Formula; Space group; Theory; Remark; Lowest magnon velocity [km s⁻¹]
orthorhombic VCoMg14O16; Pmmm, #47; DFT-r2SCAN; -; 0.81
orthorhombic CrTiSi; Pnma, #62; DFT-r2SCAN; The state that began with all its spins parallel has lost its moments, and lies 31 meV per spin above this order in r2SCAN, which is far less than parallel spins do in the model. So its spins don't follow the model, and none of these values can be relied on; 160
orthorhombic PdCoTa; Cmcm, #63; DFT-r2SCAN; -; 81
cubic Ru2Hg2O7; Fd-3m, #227; DFT-r2SCAN; -; 25
Mg14MnVO16; P4/mmm; DFT-r2SCAN; -; 2.2
ScCoH3; Cmcm; DFT-r2SCAN; -; 8.7
orthorhombic RhVP; Pnma, #62; DFT-r2SCAN; The state that began with all its spins parallel has moments of quite other sizes, and lies 86 meV per spin above this order in r2SCAN, which is far less than in the model. So its spins don't follow the model, and none of these values can be relied on; 57
monoclinic FeZr3; C2/m, #12; DFT-r2SCAN; -; 19
tetragonal Mn2MoV3; P4/mmm, #123; DFT-r2SCAN; may be wrong, to judge by measurements; 140
orthorhombic SnMnLa2Se5; Cmc2_1, #36; DFT-r2SCAN; -; 0.23
orthorhombic CoNa2Se2; Ibam, #72; DFT-r2SCAN; -; 2.3
monoclinic MnMg2N2; C2/m, #12; DFT-r2SCAN; -; 18
monoclinic FeCsP2S7; C2, #5; DFT-r2SCAN; -; 0.56
CaLaCu2O5; P4/mmm; DFT-r2SCAN; The state that began with all its spins parallel has lost its moments, and lies 54 meV per spin above this order in r2SCAN, which is far less than parallel spins do in the model. So its spins don't follow the model, and none of these values can be relied on; 48
tetragonal CrK2H5; P4/mmm, #123; DFT-r2SCAN; -; 2.1
tetragonal OsAlO4; I4_1md, #109; DFT-r2SCAN; -; 9.0
Zr3V2Ge3; P63/mcm; DFT-r2SCAN; The state that began with all its spins parallel has lost its moments, and lies 117 meV per spin above this order in r2SCAN, which is far less than parallel spins do in the model. So its spins don't follow the model, and none of these values can be relied on; 130
NiAs-type VP; -; DFT-r2SCAN; -; 56
orthorhombic ZrMnSr2S5; Cmc2_1, #36; DFT-r2SCAN; -; 0.40
monoclinic MnMg2Te3; Cc, #9; DFT-r2SCAN; -; 0.10